r²SCAN predicts that VCu3 (space group Pm-3m) (on the lattice of VIr3) has a density of states within about 0.2 eV of the Fermi energy of 0.557 states/eV per atom, a ⟨v<sub>F</sub>⟩ of 3.852 10⁵ m/s, a spin polarization near the Fermi level of 3.33 % and a max. atomic spin moment m<sub>s</sub> of 2.525 Bohr magnetons.

WC gives Ti<sub>3</sub>Fe intermetallic (space group Immm) a density of states within about 0.2 eV of the Fermi energy of 1.110 states/eV per atom and a ⟨v<sub>F</sub>⟩ of 2.291 10⁵ m/s.

LDA predicts that ruthenium silicide (Ru<sub>2</sub>Si) (space group I4/mmm) (lattice fixed to that of Pt<sub>2</sub>Si) has a density of states within about 0.2 eV of the Fermi energy of 1.248 states/eV per atom and a ⟨v<sub>F</sub>⟩ of 4.596 10⁵ m/s.

HSE gives ordered Zr<sub>0.5</sub>Hf<sub>0.5</sub>Ru (space group Fm-3m) (lattice fixed to that of ZrNbRu<sub>2</sub>) a density of states within about 0.2 eV of the Fermi energy of 0.146 states/eV per atom.

MS-PBEl gives zinc zirconium nitride (ZnZr<sub>2</sub>N) (space group R-3m) a density of states within about 0.2 eV of the Fermi energy of 0.516 states/eV per atom and a ⟨v<sub>F</sub>⟩ of 3.723 10⁵ m/s.

PBEsol+SOC predicts that Fe<sub>2</sub>Co<sub>3</sub>Pt intermetallic (space group P4mm) has a density of states within about 0.2 eV of the Fermi energy of 1.099 states/eV per atom, a max. atomic spin moment m<sub>s</sub> of 2.788 Bohr magnetons and a maximum magnitude of the site-projected orbital moment of 0.078 Bohr magnetons.

MS0 predicts that Co<sub>2</sub>Sn<sub>3</sub>Pb intermetallic (space group Fmm2) (at 8 GPa) has a density of states within about 0.2 eV of the Fermi energy of 0.385 states/eV per atom.

HISS+SOC predicts that BaPdAgIn intermetallic (space group R3m) has a density of states within about 0.2 eV of the Fermi energy of 0.419 states/eV per atom and a ⟨v<sub>F</sub>⟩ of 7.215 10⁵ m/s.

BLYP predicts that Cu<sub>2</sub>RhAl<sub>3</sub> intermetallic (space group Cmmm) has a density of states within about 0.2 eV of the Fermi energy of 0.239 states/eV per atom.

LDA gives HfZrTa2Ge2 (space group I4mm) a density of states within about 0.2 eV of the Fermi energy of 0.479 states/eV per atom.

r²SCAN gives scandium zirconium phosphide (ScZrP<sub>2</sub>) (space group R-3m) a density of states within about 0.2 eV of the Fermi energy of 0.369 states/eV per atom, a ⟨v<sub>F</sub>⟩ of 6.529 10⁵ m/s, an unscreened plasma energy averaged over polarisation directions of 5.309 eV, a Drude ħω_p (ab-plane component) of 5.416 eV, a Drude plasma energy ħω_p along the c axis of 5.089 eV and a ⟨ρλ⟩ (orientational average) of 13.09 10⁻¹⁶ Ω m².

MS-PBEl gives HfZr<sub>2</sub>Se<sub>3</sub>Te<sub>3</sub> (space group P3m1) (at 1.5 GPa) a density of states within about 0.2 eV of the Fermi energy of 0.229 states/eV per atom.

LDA predicts that TaMo<sub>3</sub>Ni<sub>2</sub> intermetallic (space group Fmm2) has a density of states within about 0.2 eV of the Fermi energy of 0.998 states/eV per atom.

HSE gives Ti<sub>4</sub>InO<sub>2</sub>S (space group P-6m2) (remark: doubtful: the average over energy may be far from the value at the Fermi level itself, and can even change the other way) a density of states within about 0.2 eV of the Fermi energy of 0.545 states/eV per atom.

r²SCAN gives CsCl-type RuSi (space group Pm-3m) a density of states within about 0.2 eV of the Fermi energy of 0.106 states/eV per atom, an unscreened plasma energy averaged over polarisation directions of 5.772 eV and a ⟨ρλ⟩ (orientational average) of 17.77 10⁻¹⁶ Ω m².

HISS predicts that tantalum silicide (TaSi<sub>2</sub>) (space group Fddd) ([100]–[001] shear strain: +6.75%) has a density of states within about 0.2 eV of the Fermi energy of 0.177 states/eV per atom, an elastic strain energy of 34.16 meV/atom and a shear stress of 10.99 GPa.